First-principles data

Task: estimate the DFT-HSE06 result for hafnium diantimonide (HfSb<sub>2</sub>) (No. 129).
Answer: average DOS within approximately ±0.2 eV of the Fermi level 0.309 states/eV per atom

Task: estimate the HISS result for Mn2CoIn (F-43m) (-1.5% biaxial strain in the (111) plane) (remark: not the ground state).
Answer: average DOS within approximately ±0.2 eV of the Fermi level 0.430 states/eV per atom, spin polarization P close to the Fermi level -59.93 % and maximum site-projected spin moment 4.526 Bohr magnetons

Task: estimate the DFT (LDA) result for Sn<sub>2</sub>Cu<sub>2</sub>Ca (No. 12) (-1.5% strain along [001], no Poisson relaxation).
Answer: average DOS within approximately ±0.2 eV of the Fermi level 0.368 states/eV per atom

Task: estimate the AM05 result for Pb<sub>3</sub>PtLa (No. 107).
Answer: average DOS within approximately ±0.2 eV of the Fermi level 0.364 states/eV per atom

Q: What does DFT-r2SCAN give for Hf<sub>3</sub>C<sub>2</sub>N (No. 164) (applied [0001]–[1-100] shear of +1.8%)?
A: The average DOS within approximately ±0.2 eV of the Fermi level is 0.148 states/eV per atom, the energy relative to the unstrained structure is 2.443 meV/atom and the shearing stress is 3.635 GPa.

Q: What does DFT-r2SCAN give for molybdenum diphosphide (MoP<sub>2</sub>) (No. 36) (under biaxial strain of +1% in the (100) plane)?
A: The average DOS within approximately ±0.2 eV of the Fermi level is 0.155 states/eV per atom, the energy relative to the unstrained structure is 3.683 meV/atom and the average in-plane normal stress (+ tensile, − compressive) is 3.935 GPa.

Task: estimate the optB88-vdW result for Mo<sub>5</sub>Nb (No. 65).
Answer: average DOS within approximately ±0.2 eV of the Fermi level 0.549 states/eV per atom

Q: What does optB86b-vdW give for VTi<sub>2</sub>Si<sub>2</sub> (No. 127) (+1% strain along [110], no Poisson relaxation)?
A: The average DOS within approximately ±0.2 eV of the Fermi level is 0.567 states/eV per atom.

Task: estimate the mBEEF result for Rh<sub>3</sub>BaB<sub>2</sub> (No. 191) (under biaxial strain of +2% in the (0001) plane).
Answer: average DOS within approximately ±0.2 eV of the Fermi level 0.273 states/eV per atom, energy relative to the unstrained structure 12.37 meV/atom and average in-plane normal stress (+ tensile, − compressive) 7.472 GPa

Q: What does DFT-HSE06 give for Pt<sub>3</sub>Nb (No. 221) (under biaxial strain of +1% in the (001) plane)?
A: The average DOS within approximately ±0.2 eV of the Fermi level is 1.074 states/eV per atom, the avg. Fermi velocity v<sub>F</sub> is 2.849 10⁵ m/s, the energy relative to the unstrained structure is 1.873 meV/atom and the average in-plane normal stress (+ tensile, − compressive) is 2.499 GPa.

Task: estimate the LAK result for Zn<sub>2</sub>Ni<sub>2</sub>Ge (No. 164) (remark: doubtful: the average over energy may be far from the value at the Fermi level itself, and can even change the other way).
Answer: average DOS within approximately ±0.2 eV of the Fermi level 0.417 states/eV per atom

Q: What does BLYP give for MgCoO2 (P4/mmm) (remark: not the ground state)?
A: The average DOS within approximately ±0.2 eV of the Fermi level is 0.972 states/eV per atom, the avg. Fermi velocity v<sub>F</sub> is 1.643 10⁵ m/s, the spin polarization P close to the Fermi level is -64.33 % and the maximum site-projected spin moment is 2.023 Bohr magnetons.

Task: estimate the DFT-HSE06 result for GaAgPtPd (No. 139).
Answer: average DOS within approximately ±0.2 eV of the Fermi level 0.217 states/eV per atom

Task: estimate the DFT-r2SCAN result for In2GaAsBi2 (Cm).
Answer: average DOS within approximately ±0.2 eV of the Fermi level 0.372 states/eV per atom

Task: estimate the DFT-r2SCAN result for AlPt<sub>2</sub>Sc (No. 194) (in the unit cell of ScPt<sub>2</sub>Sn).
Answer: average DOS within approximately ±0.2 eV of the Fermi level 0.631 states/eV per atom

Q: What does DFT-PBEsol give for CoCr<sub>2</sub> (No. 227) (under biaxial strain of -0.5% in the (111) plane) (remark: doubtful: the average over energy may be far from the value at the Fermi level itself, and can even change the other way)?
A: The average DOS within approximately ±0.2 eV of the Fermi level is 1.072 states/eV per atom.

Task: estimate the HSE12s+SOC result for L10 PtV (under biaxial strain of -1% in the (001) plane).
Answer: average DOS within approximately ±0.2 eV of the Fermi level 0.426 states/eV per atom, avg. Fermi velocity v<sub>F</sub> 6.910 10⁵ m/s, energy relative to the unstrained structure 4.782 meV/atom and average in-plane normal stress (+ tensile, − compressive) -6.171 GPa

Task: estimate the DFT-r2SCAN result for Ni<sub>3</sub>W (No. 223).
Answer: average DOS within approximately ±0.2 eV of the Fermi level 0.234 states/eV per atom and energy per atom referenced to the I4/mmm structure 21.15 meV/atom

Task: estimate the vdW-DF3-opt2 result for NiPt (Pm-3m).
Answer: average DOS within approximately ±0.2 eV of the Fermi level 1.718 states/eV per atom

Task: estimate the optB86b-vdW result for ZnTiSc<sub>2</sub> (No. 123).
Answer: average DOS within approximately ±0.2 eV of the Fermi level 1.106 states/eV per atom and avg. Fermi velocity v<sub>F</sub> 1.977 10⁵ m/s

Task: estimate the LDA (VWN) result for SnNi<sub>2</sub>In (No. 123) (in the unit cell of PdNi<sub>2</sub>Sn).
Answer: average DOS within approximately ±0.2 eV of the Fermi level 0.453 states/eV per atom, avg. Fermi velocity v<sub>F</sub> 5.963 10⁵ m/s and maximum site-projected spin moment 0.000 Bohr magnetons

Q: What does DFT-PBEsol give for Ti<sub>2</sub>Ta<sub>3</sub>N<sub>5</sub> (No. 187)?
A: The average DOS within approximately ±0.2 eV of the Fermi level is 0.457 states/eV per atom, the spin polarization P close to the Fermi level is -4.57 % and the maximum site-projected spin moment is 0.231 Bohr magnetons.

Q: What does OFR2 give for AlRh<sub>2</sub>Si<sub>2</sub> (No. 164) (in the unit cell of Ni<sub>2</sub>AlSi<sub>2</sub>)?
A: The average DOS within approximately ±0.2 eV of the Fermi level is 0.190 states/eV per atom.

Q: What does DFT-HSE06 give for ZrCoGe2 (P4/nmm)?
A: The average DOS within approximately ±0.2 eV of the Fermi level is 0.310 states/eV per atom, the G<sub>H</sub> is 94.64 GPa, the Hill Young's modulus E<sub>H</sub> is 232.1 GPa, the elastic constant C<sub>11</sub> is 253.4 GPa, the elastic constant C<sub>12</sub> is 93.56 GPa and the elastic constant C<sub>13</sub> is 94.67 GPa.

Q: What does DFT-r2SCAN give for Ga<sub>2</sub>Se<sub>2</sub>Te (No. 71) (in the unit cell of Sc<sub>2</sub>Se<sub>2</sub>Te)?
A: The average DOS within approximately ±0.2 eV of the Fermi level is 0.561 states/eV per atom.

Q: What does DFT-r2SCAN give for ScHf5 (P-62m)?
A: The average DOS within approximately ±0.2 eV of the Fermi level is 0.618 states/eV per atom, the polarization-averaged intraband plasma energy is 3.407 eV, the intraband plasma frequency ω<sub>p</sub> (E ∥ ab) is 3.532 eV, the unscreened plasma frequency along c is 3.140 eV, the ρ × λ (directional average) is 18.45 10⁻¹⁶ Ω m² and the resistivity–mean free path product in the basal plane is 18.26 10⁻¹⁶ Ω m².

Task: estimate the DFT-r2SCAN result for CuCo<sub>2</sub>Si<sub>2</sub> (No. 127).
Answer: average DOS within approximately ±0.2 eV of the Fermi level 0.292 states/eV per atom

Task: estimate the rMS-RPBEl result for CoFeBaP<sub>2</sub> (No. 119).
Answer: average DOS within approximately ±0.2 eV of the Fermi level 0.362 states/eV per atom

Task: estimate the optB88-vdW result for Hf<sub>4</sub>N<sub>2</sub>AsTe (No. 187) (in the unit cell of Hf<sub>4</sub>C<sub>2</sub>AsTe).
Answer: average DOS within approximately ±0.2 eV of the Fermi level 0.419 states/eV per atom

Task: estimate the DFT-r2SCAN result for TaTiNb4Si4 (P4/m) (-0.5% biaxial strain in the (001) plane).
Answer: average DOS within approximately ±0.2 eV of the Fermi level 0.496 states/eV per atom, energy relative to the unstrained structure 0.910 meV/atom and average in-plane normal stress (+ tensile, − compressive) -2.033 GPa

Q: What does MS0 give for GaLaCa<sub>2</sub>N (No. 123)?
A: The average DOS within approximately ±0.2 eV of the Fermi level is 0.929 states/eV per atom.

Q: What does rSCAN give for Hf4InC2As (P-6m2)?
A: The average DOS within approximately ±0.2 eV of the Fermi level is 0.373 states/eV per atom.